At the r²SCAN molecular dynamics level, the recoil ejection of F from the surface of rearranged form of fluorinated rutile TiO2(110), with terminal F and bridging F (outermost F atom with 1 F-Ti bond to the surface, 6.419 eV recoil along the outward surface normal, 1.15 nm² cell, 0 K, single trajectory) shows a fluorine height increase Δh at 7.01 fs of 0.53 Å, a fluorine height increase Δh at 15.67 fs of 1.06 Å, a fluorine height increase Δh at 26.98 fs of 1.59 Å, a fluorine height increase Δh at 38.99 fs of 2.03 Å and a fluorine height increase Δh at 56.27 fs of 2.55 Å.